First-principles data

Within HSEsol, a freestanding sheet of Mo<sub>3</sub>Te<sub>2</sub>Se<sub>4</sub> is found to have an ionization energy of 5.52 eV.
Within LDA, a (110) slab of InSb (indium antimonide) (9.1 Å film) is found to have an ionization energy of 4.74 eV. Experiment gives the (110) surface of InSb (F-43m) an ionisation energy of 4.77 eV (single crystal, (110) face, photoelectric threshold).
an ordered K<sub>0.5</sub>Na<sub>0.5</sub>I(11-20) slab (R-3m) (7.1 Å film) was studied in LDA, where its ionization energy equals 5.07 eV.
Within LAK, an alpha-quartz silica(0001) slab (P3<sub>1</sub>21) (12.7 Å film) is found to have an ionization energy of 8.76 eV. Experiment gives SiO2 (amorphous) an ionisation energy of 9.4 eV.
Within B3LYP, an alpha-cristobalite-like carbon dioxide(001) slab (16.9 Å film) is found to have an ionization energy of 10.71 eV.
The (11-20) surface of PbSbAsO6 (P312) (7.8 Å film) was studied in vdW-DF, where its ionization energy equals 7.22 eV.
a 9R-zinc sulfide(11-20) slab (5.8 Å film) was studied in PBE, where its ionization energy equals 6.18 eV. Experiment gives ZnS (phase not stated) an ionisation energy of 7.5 eV (photothreshold).
an Al<sub>5</sub>NP<sub>4</sub>(100) slab (Imm2) (7.5 Å film) was studied in PBE+D3(BJ), where its ionization energy equals 5.65 eV.
A freestanding sheet of 3R-molybdenum ditelluride (1 layer) was studied in PBE0@PBE, where its ionization energy equals 5.37 eV. As measured, MoTe2 (P63/mmc) has an ionisation energy of 4.9 eV ((0001) face, photoemission).
Within PBE+D3(BJ), a freestanding sheet of SnPbO<sub>2</sub> (P4/nmm) (2 layers) is found to have an ionization energy of 3.44 eV.
Within TPSS, a (11-20) slab of AlGa<sub>2</sub>P<sub>2</sub>Sb (about 8 Å thick (on the ordered crystal's own axes), with Bi for the outermost Sb) is found to have an ionization energy of 4.79 eV.
The (010) surface of Sc4InN5 (Immm) (4.6 Å film) was studied in rev-vdW-DF2, where its ionization energy equals 4.15 eV.
A freestanding sheet of ScGe<sub>2</sub>SbS<sub>5</sub> (P3m1) (2 layers) was studied in rev-vdW-DF2 (remark: doubtful), where its ionization energy equals 6.69 eV.
A sheet of BiSbSe2Te (R3m) (1 layer) was studied in PBE+D3(BJ) (remark: doubtful), where its ionization energy equals 5.09 eV.
A (100) slab of Mg<sub>3</sub>H<sub>2</sub>Cl<sub>4</sub> (about 7 Å thick (on the ordered crystal's own axes)) was studied in HSE06@PBE, where its ionization energy equals 8.28 eV.
Within PBE, substitutional gallium on the bismuth site (Ga<sub>Bi</sub>) (site 2 of 2) in a sheet of Bi<sub>2</sub>ScSbTe<sub>6</sub> (1 in 4) (remark: doubtful) is found to have an ionization energy of 4.97 eV.
an α-quartz germanium dioxide(0001) slab (P3<sub>1</sub>21) (5.7 Å film) was studied in r2SCAN+SOC, where its ionization energy equals 8.47 eV.
Within PBE, the (010) surface of BaSr4O5 (Immm) (5.2 Å film) is found to have an ionization energy of 3.26 eV.
A (10-10) slab of AgCl (silver chloride) (P6<sub>3</sub>mc) (10.9 Å film) was studied in PBE, where its ionization energy equals 6.39 eV. In the lab, AgCl (Fm-3m) shows an ionisation energy of 6 eV (photoemission threshold).
A sheet of PtP2SnSe6 (C2) (2 layers) was studied in PBE, where its ionization energy equals 5.15 eV.
A freestanding sheet of alpha-molybdenum trichloride (2 layers) was studied in HSE06@PBE, where its ionization energy equals 5.92 eV.
a cubic barium chloride(111) slab (Fm-3m) (17.1 Å film) was studied in PBE0@PBE, where its ionization energy equals 8.52 eV.
an ordered Sn<sub>0.5</sub>Si<sub>0.5</sub>O<sub>2</sub>(010) slab (Cmmm) (6.4 Å film) was studied in LDA, where its ionization energy equals 7.83 eV.
Within PBEsol, a BiNbLi<sub>2</sub>O<sub>6</sub>(11-20) slab (R-3) (7.8 Å film) is found to have an ionization energy of 7.04 eV.